DFT results

With HSE06 on r2SCAN geometries, we obtain for the metal atom (of those within 4 Å) whose 1s level changes most at interstitial H (charge +1) in amorphous In-Zn-O with In:Zn = 5:1 (remark: such values missed their lab check, which had only other elements; a learned potential made the glass; some sites include a lasting rearrangement of the glass) a size of the quadrupole coupling C_Q of ¹¹⁵In (mean over the 7 sites where it's bonded to 6 O) of 145 MHz.
Calculations on the nearest metal to an H on metal at an O vacancy holding one H (charge +1) in amorphous In-Zn-O with In:Zn = 1:1 with HSE06 on r2SCAN geometries (remark: such values missed their lab check, which had only other elements; a learned potential made the glass; some sites include a lasting rearrangement of the glass) yield a size of the quadrupole coupling C_Q of ¹¹⁵In (mean over 7 sites where that is In) of 216 MHz, a size of the quadrupole coupling C_Q of ¹¹⁵In (lowest of 7 sites where that is In) of 156 MHz, a size of the quadrupole coupling C_Q of ¹¹⁵In (highest of 7 sites where that is In) of 269 MHz, a scatter (1σ) of the size of the quadrupole coupling C_Q of ¹¹⁵In (over 7 sites where that is In) of 46 MHz, a size of the quadrupole coupling C_Q of ¹¹⁵In (mean over the 4 sites where it's bonded to 4 O and 1 H) of 222 MHz and a size of the quadrupole coupling C_Q of ¹¹⁵In (mean over the 3 sites where it's bonded to 5 O and 1 H) of 207 MHz.
With HSE06 on r2SCAN geometries, we obtain for the metal atom (of those within 4 Å) whose 1s level changes most at an O vacancy (charge +2) in amorphous In-Ga-Zn-O (In:Ga:Zn = 2:1:2) (remark: such values missed their lab check, which had only other elements; a learned potential made the glass; some sites include a lasting rearrangement of the glass) a size of the quadrupole coupling C_Q of ¹¹⁵In (mean over 15 sites where that is In) of 338 MHz, a size of the quadrupole coupling C_Q of ¹¹⁵In (lowest of 15 sites where that is In) of 142 MHz, a size of the quadrupole coupling C_Q of ¹¹⁵In (highest of 15 sites where that is In) of 675 MHz, a scatter (1σ) of the size of the quadrupole coupling C_Q of ¹¹⁵In (over 15 sites where that is In) of 125 MHz, a size of the quadrupole coupling C_Q of ¹¹⁵In (mean over the 6 sites where it's bonded to 4 O) of 410 MHz and a size of the quadrupole coupling C_Q of ¹¹⁵In (mean over the 6 sites where it's bonded to 5 O) of 313 MHz.
Calculations on a metal with a share of the trapped electrons at an O vacancy (charge 0) in amorphous In-Ga-Zn-O (In:Ga:Zn = 2:1:3) with r2SCAN (remark: such values missed their lab check, which had only other elements; a learned potential made the glass; some sites may ionize in a larger cell; some sites include a lasting rearrangement of the glass) yield a size of the quadrupole coupling C_Q of ¹¹⁵In (mean over the 5 sites where it's bonded to 5 O) of 219 MHz.